DFT results

(0001)-oriented 1T-NiLi2O2 surface, 4.9 Å thick film | LDA+U+SOC | VBM depth below vacuum: 3.60 eV